First-principles data

| Crystal | Symmetry | System | Method | Remark | Result |
|---|---|---|---|---|---|
| Ni$_3$Si$_3$Ti$_2$Zr | P3m1, No. 156 | biaxial ε$_∥$ = +3%, (0001) plane | HSE | - | computed band gap E$_g$ 0.72 eV |
| Ba2TeO | P4/mmm | - | r²SCAN | - | density 4.974 g cm⁻³; mean nearest-neighbour distance 3.265 angstrom; mean separation ⟨d⟩ between oxygen and its 6 closest neighbors 3.268 angstrom; mean separation ⟨d⟩ between tellurium and its 6 closest neighbors 3.268 angstrom |
| RuZn$_2$Zr$_2$ | I4/mmm, No. 139 | - | optB88-vdW | doubtful: it includes the strain energy of another functional's geometry | heat of formation -0.32 eV per atom |
| CGa$_2$Hf$_4$N | P$\bar{3}$m1, No. 164 | using the Ti$_4$Ga$_2$CN cell parameters | WC | - | N(E) within ~0.2 eV of E$_F$ 0.315 states/eV per atom |
| Zn3Hg3Se2S4 | Cm | - | PET-MAD-S 1.6 (machine-learned potential) | - | atomic volume 23.8 Å³ per atom |
| GaV$_5$ | Cmmm, No. 65 | - | HSE | - | compression modulus 190 GPa |
| Rh$_3$Sn$_2$Y | P6mm, No. 183 | - | DFT-LDA | doubtful: it includes the strain energy of another functional's geometry | heat of formation -0.68 eV per atom |
| Ag$_2$CaCu$_2$Si$_4$Sr | C222, No. 21 | - | mBEEF | - | N(E) within ~0.2 eV of E$_F$ 0.286 states/eV per atom |
| BaMgSr | Imma, No. 74 | - | r²SCAN | - | atomic volume 48.0 Å³ per atom |
| dolomite-type B$_2$BaO$_6$Sn | - | - | GGA-PBEsol | - | heat of formation -2.46 eV per atom |
| Hg3AsClI2 | Pm | - | SCAN+rVV10 | - | effective mass of electrons 0.07 mₑ |
| Ba$_2$C$_4$CaO$_{12}$Zn | Pm, No. 6 | - | r²SCAN | - | computed lowest direct band-gap energy E$_{dir}$ 4.496 eV |
| Ga$_3$InP$_3$Sb | P3m1, No. 156 | biaxial ε$_∥$ = +0.8%, (11$\bar{2}$0) plane | HSEsol+SOC | - | E$_{strain}$ 1.545 meV atom⁻¹; mean in-plane stress σ$_∥$ (positive = tensile) 1.321 GPa |
| Mo$_4$NbTi | P3m1, No. 156 | - | GGA-PBEsol | - | isotropic shear modulus μ (Hill approximation) 82.63 GPa; Hill Young's modulus E$_H$ 221.7 GPa; elastic stiffness c11 331.1 GPa; elastic stiffness c12 175.6 GPa; elastic stiffness c13 189.5 GPa; elastic stiffness c33 330.5 GPa |
| AcRb$_2$S$_4$Y | P2/m, No. 10 | - | SevenNet-l3i5 (machine-learned potential) | without LO-TO splitting | top zone-centre optical mode 240 cm^-1 |
| GaB5P6 | P31m | - | HISS | - | computed band gap E$_g$ 2.06 eV |